First-principles data

HISS run on near-interface N dangling bond with mixed back bonds (two Si, one Ga) for Si3N4 on polar-oriented GaN, 1.3 Å into the amorphous Si3N4 from interface 1, the Ga face, (0001), of GaN against Si3N4 (remark: one site in one model; the carrier is trapped on other atoms nearby; the same calculation in HSE06 missed its lab check) finished: E_t − E_v (0/-1), GaN = 1.47 eV
HISS run on Si on Ga's site with added H near the interface of SiO2 on the polar faces of GaN, 3.3 Å into the GaN from interface 1, the Ga face, (0001), of GaN against SiO2 (remark: one site in one model; its depth differs with its charge; the same calculation in HSE06 missed its lab check) finished: E_t − E_v (+2/+1), GaN = 2.73 eV, E_t − E_v (+1/0), GaN = 3.16 eV